crystal & case & method & remark & result \\
\hline
H3PO4-mediated Ge–O bond scission in the SiGe model cluster GeH2(SiH3)-OH in water & 3 additional explicit H₂O, etchant at 1 mol L⁻¹, alternative pathway (associative) rather than the lowest found & ωB97M-V/C-PCM//B3LYP-D4 & this method missed its lab check; rough, as a constrained structure stands in for a saddle & Gibbs free energy of activation ΔG‡ at 25 °C for the greatest climb from the reactants or any previously reached minimum 78.5 kJ mol⁻¹ \\
aqueous cleavage of the Si-O bond of SiF3-OB(OH)3⁻ (a cluster model of borosilicate glass) by water (helped by H3PO4) & 3 additional explicit H₂O, etchant at 1 mol L⁻¹, associative reaction path & PBE0-D3(BJ)/SMD//B3LYP-D4 & this method missed its lab check & Gibbs free energy of activation ΔG‡ at 25 °C for the greatest climb from the reactants or any previously reached minimum 31.4 kJ mol⁻¹; log10 of the Eyring rate constant per bond (s⁻¹) at 25 °C and 1 M etchant 7.3 \\
aqueous-phase reaction of OH⁻ and N(CH3)4⁺ with the silicon cluster model Si(SiH3)2(OH)-SiH3 that breaks the Si–Si bond & reactants plus 3 explicit H2O, preformed etchant complex conc. 1 M, associative mechanism & ωB97M-V/SMD//B3LYP-D4 & this method missed its lab check & Gibbs free energy of activation ΔG‡ at 25 °C for the greatest climb from the reactants or any previously reached minimum 50.5 kJ mol⁻¹; log₁₀(k_TST/s⁻¹) per bond (25 °C, [preassociated etchant] = 1 M) 3.9 \\
Si–Ge bond cleavage in Si(GeH3)2(OH)-GeH3 (a cluster model of SiGe) by F⁻ in aqueous solution & 3 additional explicit H₂O, etchant at 1 mol L⁻¹, associative reaction path & ωB97M-V/SMD//B3LYP-D4 & this method missed its lab check; ωB97M-V's barriers for Ge and SiGe are far above those from measured etch rates & Gibbs free energy of activation ΔG‡ at 25 °C for the greatest climb from the reactants or any previously reached minimum 43.9 kJ mol⁻¹; log10 of the Eyring rate constant per bond (s⁻¹) at 25 °C and 1 M etchant 5.1; log k2 (Eyring, per bond, k2 in M⁻¹ s⁻¹, 25 °C, infinite dilution) 5.1 \\
aqueous-phase Si–H scission by OH⁻ in the SiH(SiH3)2-H cluster model of Si & 3 additional explicit H₂O, etchant at 1 mol L⁻¹, alternative pathway (associative) rather than the lowest found & PBE0-D3(BJ)/SMD//B3LYP-D4 & this method missed its lab check & Gibbs free energy of activation ΔG‡ at 25 °C for the greatest climb from the reactants or any previously reached minimum 62.8 kJ mol⁻¹ \\
the aqueous cleavage of the Ge-O bond of Ge(GeH3)3-OH (a cluster model of germanium) by H2O2 (keeping its O-O bond) & 3 further explicit waters, etchant at 1 mol/L, an alternative to the lowest path found, direct path with no adduct & ωB97M-V/C-PCM//B3LYP-D4 & this method missed its lab check & Gibbs free energy of activation ΔG‡ at 25 °C for the greatest climb from the reactants or any previously reached minimum 112.2 kJ mol⁻¹ \\
aqueous cleavage of the Si-O bond of Si(OH)2-O in the ring Si(OH)2O(Si(OH)2O)3 (a cluster model of SiO2) by water & associative route in pure H₂O, 3 explicit waters in addition to the reactants & LC-ωPBE-D3(BJ)/SMD//B3LYP-D4 & this method missed its lab check & Gibbs free energy of activation ΔG‡ at 25 °C for the greatest climb from the reactants or any previously reached minimum 80.8 kJ mol⁻¹; lg(k/s⁻¹) per bond from Eyring theory in pure H2O at 25 °C -1.4 \\
the aqueous cleavage of the Si-N bond of Si(NHSiH3)2F-NHSiH3 (a cluster model of silicon nitride) by NH2OH (by its O) & 3 further explicit waters, etchant at 1 mol/L, associative path & r2SCAN-D4/SMD//B3LYP-D4 & this method missed its lab check; ωB97M-V's Si-N barriers are far below those from measured etch rates & Gibbs free energy of activation ΔG‡ at 25 °C for the greatest climb from the reactants or any previously reached minimum 52.9 kJ mol⁻¹; log10 of the Eyring rate constant per bond (s⁻¹) at 25 °C and 1 M etchant 3.5 \\
the aqueous cleavage of the Si-Si bond of SiH3-SiH3 (a cluster model of silicon) by HO2⁻ (keeping its O-O bond) & 3 further explicit waters, etchant at 1 mol/L, associative path & LC-ωPBE-D3(BJ)/SMD//B3LYP-D4 & this method missed its lab check & Gibbs free energy of activation ΔG‡ at 25 °C for the greatest climb from the reactants or any previously reached minimum 75.2 kJ mol⁻¹; log10 of the Eyring rate constant per bond (s⁻¹) at 25 °C and 1 M etchant -0.4 \\
aqueous cleavage of the Si-O bond of Si(CH2NH2)(OH)2-OSiH3 (a cluster model of a low-k film or a silane's monolayer) by water (helped by H3PO4) & 3 additional explicit H₂O, etchant at 1 mol L⁻¹, associative reaction path & ωB97M-V/C-PCM//B3LYP-D4 & this method missed its lab check & Gibbs free energy of activation ΔG‡ at 25 °C for the greatest climb from the reactants or any previously reached minimum 51.9 kJ mol⁻¹; log10 of the Eyring rate constant per bond (s⁻¹) at 25 °C and 1 M etchant 3.7 \\
the aqueous cleavage of the Si-Si bond of SiH2(SiH3)-SiH3 (a cluster model of silicon) by F⁻ & 1 further explicit water, etchant at 1 mol/L, associative path & r2SCAN-D4/SMD//B3LYP-D4 & this method missed its lab check; rough, as its top isn't a saddle; with so few waters the separated reactants lie too high, so the etchant seems too reactive & Gibbs free energy of activation ΔG‡ at 25 °C for the greatest climb from the reactants or any previously reached minimum 64.6 kJ mol⁻¹; log10 of the Eyring rate constant per bond (s⁻¹) at 25 °C and 1 M etchant 1.5 \\
Ge–Si oxidation by HOCl(aq) in SiGe modeled as the GeH2(SiH3)-SiH3 cluster & concerted oxidation with 3 additional explicit waters, etchant concentration 1 mol L⁻¹ & PBE0-D3(BJ)/SMD//B3LYP-D4 & this method missed its lab check; ωB97M-V's barriers for Ge and SiGe are far above those from measured etch rates & Gibbs free energy of activation ΔG‡ at 25 °C for the greatest climb from the reactants or any previously reached minimum 86.5 kJ mol⁻¹; log10 of the Eyring rate constant per bond (s⁻¹) at 25 °C and 1 M etchant -2.4 \\
the aqueous cleavage of the Si-O bond of Si(OH)3-OSi(OH)3 (a cluster model of SiO2) by OH⁻ & 6 further explicit waters, etchant at 1 mol/L, an alternative to the lowest path found, associative path & PBE0-D3(BJ)/SMD//B3LYP-D4 & this method missed its lab check & Gibbs free energy of activation ΔG‡ at 25 °C for the greatest climb from the reactants or any previously reached minimum 69.3 kJ mol⁻¹ \\
aqueous cleavage of the Si-P bond of SiH2(OH)-PH2 (a cluster model of phosphorus-doped silicon) by HF & 3 additional explicit H₂O, etchant at 1 mol L⁻¹, associative reaction path & ωB97M-V/SMD//B3LYP-D4 & this method missed its lab check & Gibbs free energy of activation ΔG‡ at 25 °C for the greatest climb from the reactants or any previously reached minimum 54.3 kJ mol⁻¹; log10 of the Eyring rate constant per bond (s⁻¹) at 25 °C and 1 M etchant 3.3; log k2 (Eyring, per bond, k2 in M⁻¹ s⁻¹, 25 °C, infinite dilution) 3.3 \\
Si-Cl bond breaking in SiCl2(OH)-Cl (etch species: HF2⁻, solvent: water) & 3 additional explicit H₂O, etchant at 1 mol L⁻¹, associative reaction path & PBE0-D3(BJ)/SMD//B3LYP-D4 & this method missed its lab check & Gibbs free energy of activation ΔG‡ at 25 °C for the greatest climb from the reactants or any previously reached minimum 36.8 kJ mol⁻¹; log10 of the Eyring rate constant per bond (s⁻¹) at 25 °C and 1 M etchant 6.4 \\
Ge–Si bond oxidation by aqueous HO2⁻ in the Ge(OSiH3)3-SiH3 cluster model of native-oxide-covered SiGe & 1 M etchant, +3 explicit H2O, multi-step oxidation & PBE0-D3(BJ)/SMD//B3LYP-D4 & this method missed its lab check; another path, with a much lower barrier, may be taken instead; ωB97M-V's barriers for Ge and SiGe are far above those from measured etch rates & Gibbs free energy of activation ΔG‡ at 25 °C for the greatest climb from the reactants or any previously reached minimum 39.1 kJ mol⁻¹; log10 of the Eyring rate constant per bond (s⁻¹) at 25 °C and 1 M etchant 5.9 \\
H2O2-mediated Si–O bond scission in the SiO2 model cluster Si(OH)F2-OSiH3 in water without cleavage of the etchant's O–O bond & 3 additional explicit H₂O, etchant at 1 mol L⁻¹, associative reaction path & r2SCAN-D4/SMD//B3LYP-D4 & this method missed its lab check & Gibbs free energy of activation ΔG‡ at 25 °C for the greatest climb from the reactants or any previously reached minimum 61.8 kJ mol⁻¹; log10 of the Eyring rate constant per bond (s⁻¹) at 25 °C and 1 M etchant 2.0 \\
aqueous cleavage of the Si-O bond of Si(CH3)3-OSiH3 (a cluster model of a low-k organosilicate) by H2O2 (keeping its O-O bond) & 3 additional explicit H₂O, etchant at 1 mol L⁻¹, associative reaction path & r2SCAN-D4/SMD//B3LYP-D4 & this method missed its lab check & Gibbs free energy of activation ΔG‡ at 25 °C for the greatest climb from the reactants or any previously reached minimum 122.9 kJ mol⁻¹; log10 of the Eyring rate constant per bond (s⁻¹) at 25 °C and 1 M etchant -8.7 \\
Si-Si bond oxidation by peracetic acid in water (Si cluster model SiH(SiH3)F-SiH3) & 1 M etchant, +3 explicit H2O, multi-step oxidation & ωB97M-V/SMD//B3LYP-D4 & this method missed its lab check & Gibbs free energy of activation ΔG‡ at 25 °C for the greatest climb from the reactants or any previously reached minimum 76.3 kJ mol⁻¹; log10 of the Eyring rate constant per bond (s⁻¹) at 25 °C and 1 M etchant -0.6; log k2 (Eyring, per bond, k2 in M⁻¹ s⁻¹, 25 °C, infinite dilution) -0.6 \\
aqueous cleavage of the Si-O bond of SiF2-O in the ring SiF2O(SiH2O)3 (a cluster model of SiO2) by water (helped by H3PO4) & 3 additional explicit H₂O, etchant at 1 mol L⁻¹, associative reaction path & ωB97M-V/SMD//B3LYP-D4 & this method missed its lab check & Gibbs free energy of activation ΔG‡ at 25 °C for the greatest climb from the reactants or any previously reached minimum 53.4 kJ mol⁻¹; log10 of the Eyring rate constant per bond (s⁻¹) at 25 °C and 1 M etchant 3.4; log k2 (Eyring, per bond, k2 in M⁻¹ s⁻¹, 25 °C, infinite dilution) 3.4 \\
water attack facilitated by H3PO4(aq) on the SiN_x model cluster Si(NHSiH3)2F-NHSiH3 with rupture of the Si–N bond & 3 additional explicit H₂O, etchant at 1 mol L⁻¹, associative reaction path & PBE0-D3(BJ)/SMD//B3LYP-D4 & this method missed its lab check; ωB97M-V's Si-N barriers are far below those from measured etch rates & Gibbs free energy of activation ΔG‡ at 25 °C for the greatest climb from the reactants or any previously reached minimum (whether or not on the path) 58.9 kJ mol⁻¹; log10 of the Eyring rate constant per bond (s⁻¹) at 25 °C and 1 M etchant 2.5 \\
acid hydrolysis reaction of Si(OH)3-OTi(OH)3 with H3O⁺ (aqueous Si–O cleavage, Ti silicate cluster model) & 3 additional explicit H₂O, etchant at 1 mol L⁻¹, associative reaction path & LC-ωPBE-D3(BJ)/SMD//B3LYP-D4 & this method missed its lab check; the metal has fewer neighbors than in many solids, so may react far more easily than its film; the metal may hold too few waters; forms with a further bridge, which can be much lower, were left out & Gibbs free energy of activation ΔG‡ at 25 °C for the greatest climb from the reactants or any previously reached minimum 68.9 kJ mol⁻¹; log10 of the Eyring rate constant per bond (s⁻¹) at 25 °C and 1 M etchant 0.7 \\
Si-F bond breaking in Si(OH)F2-F (etch species: OH⁻, solvent: water) & 3 additional explicit H₂O, etchant at 1 mol L⁻¹, associative reaction path & ωB97M-V/C-PCM//B3LYP-D4 & this method missed its lab check & Gibbs free energy of activation ΔG‡ at 25 °C for the greatest climb from the reactants or any previously reached minimum 47.8 kJ mol⁻¹; log10 of the Eyring rate constant per bond (s⁻¹) at 25 °C and 1 M etchant 4.4 \\
the aqueous cleavage of the Si-O bond of SiF3-OAs(OH)2 (a cluster model of arsenic-doped oxide) by OH⁻ & 3 further explicit waters, etchant at 1 mol/L, associative path & r2SCAN-D4/SMD//B3LYP-D4 & this method missed its lab check & Gibbs free energy of activation ΔG‡ at 25 °C for the greatest climb from the reactants or any previously reached minimum 53.9 kJ mol⁻¹; log10 of the Eyring rate constant per bond (s⁻¹) at 25 °C and 1 M etchant 3.4 \\
Si–Si bond scission by H2F3⁻ in water for the silicon model cluster Si(SiH3)2(OH)–SiH3 & 3 additional explicit H₂O, etchant at 1 mol L⁻¹, alternative pathway (associative) rather than the lowest found & PBE0-D3(BJ)/SMD//B3LYP-D4 & this method missed its lab check & Gibbs free energy of activation ΔG‡ at 25 °C for the greatest climb from the reactants or any previously reached minimum 93.9 kJ mol⁻¹ \\
the aqueous cleavage of the Si-O bond of Si(OSiH3)3-OH (a cluster model of SiO2) by HF with HCl & 3 further explicit waters, etchant at 1 mol/L, its parts already together, associative path & r2SCAN-D4/SMD//B3LYP-D4 & this method missed its lab check & Gibbs free energy of activation ΔG‡ at 25 °C for the greatest climb from the reactants or any previously reached minimum 61.8 kJ mol⁻¹; log₁₀(k_TST/s⁻¹) per bond (25 °C, [preassociated etchant] = 1 M) 2.0 \\
wet-etch step in which aqueous OH⁻ breaks the Ge-H bond of SiGe (modeled as the cluster Ge(SiH3)(OH)2-H) & 3 additional explicit H₂O, etchant at 1 mol L⁻¹, alternative pathway (associative) rather than the lowest found & LC-ωPBE-D3(BJ)/SMD//B3LYP-D4 & this method missed its lab check; ωB97M-V's barriers for Ge and SiGe are far above those from measured etch rates & Gibbs free energy of activation ΔG‡ at 25 °C for the greatest climb from the reactants or any previously reached minimum 103.9 kJ mol⁻¹ \\
aqueous cleavage of the Si-N bond of SiF3-N(SiH3)2 (a cluster model of silicon nitride) by water (helped by NH4⁺) & 3 additional explicit H₂O, etchant at 1 mol L⁻¹, alternative pathway (associative) rather than the lowest found & LC-ωPBE-D3(BJ)/SMD//B3LYP-D4 & this method missed its lab check; ωB97M-V's Si-N barriers are far below those from measured etch rates & Gibbs free energy of activation ΔG‡ at 25 °C for the greatest climb from the reactants or any previously reached minimum 42.0 kJ mol⁻¹ \\
aqueous-phase scission of the Si-O linkage by HF with H3O⁺ in the Si(CH3)3-OH cluster representing a low-κ organosilicate dielectric & microsolvated by 3 additional H2O, c(preassociated etchant) = 1 mol/L, direct path without an adduct & PBE0-D3(BJ)/SMD//B3LYP-D4 & this method missed its lab check & Gibbs free energy of activation ΔG‡ at 25 °C for the greatest climb from the reactants or any previously reached minimum 61.5 kJ mol⁻¹; log₁₀(k_TST/s⁻¹) per bond (25 °C, [preassociated etchant] = 1 M) 2.0 \\
aqueous cleavage of the Si-C bond of Si(OH)3-CH2Cl (a cluster model of a low-k film, as made or after a plasma) by OH⁻ & 3 additional explicit H₂O, etchant at 1 mol L⁻¹, associative reaction path & LC-ωPBE-D3(BJ)/SMD//B3LYP-D4 & this method missed its lab check & Gibbs free energy of activation ΔG‡ at 25 °C for the greatest climb from the reactants or any previously reached minimum 107.9 kJ mol⁻¹; log10 of the Eyring rate constant per bond (s⁻¹) at 25 °C and 1 M etchant -6.1 \\
water attack on the SiN_x model cluster Si(NH2)3-NHSiH3 in the aqueous phase with rupture of the Si–N bond & associative route in pure H₂O, 3 explicit waters in addition to the reactants & LC-ωPBE-D3(BJ)/SMD//B3LYP-D4 & this method missed its lab check; ωB97M-V's Si-N barriers are far below those from measured etch rates & Gibbs free energy of activation ΔG‡ at 25 °C for the greatest climb from the reactants or any previously reached minimum 73.9 kJ mol⁻¹; lg(k/s⁻¹) per bond from Eyring theory in pure H2O at 25 °C -0.2 \\
aqueous oxidation of the Si-Si bond of SiH2-SiH2 in the ring SiH2(SiH2)3 (a cluster model of amorphous silicon) by peracetic acid & 1 M etchant, +3 explicit H2O, multi-step oxidation & LC-ωPBE-D3(BJ)/SMD//B3LYP-D4 & this method missed its lab check & Gibbs free energy of activation ΔG‡ at 25 °C for the greatest climb from the reactants or any previously reached minimum 110.7 kJ mol⁻¹; log10 of the Eyring rate constant per bond (s⁻¹) at 25 °C and 1 M etchant -6.6 \\